amorphous phase of InGaZnO4 (270 K/ps quench), O atom (bonded to 2 In and 1 Zn; 3.16 Å from the defect) at an O vacancy (charge 0; the missing O was bonded to 2 In and 1 Ga; nearest metals In at 1.7 Å, In at 2.1 Å, Ga at 2.4 Å, Ga at 3.1 Å and Ga at 3.4 Å) by DFT-r2SCAN (remark: such values missed their lab check; a learned potential made the glass; the structure isn't a minimum in HSE06) -> C_Q (e²qQ/h) of ¹⁷O 5.53 MHz, electric field gradient asymmetry parameter 0.39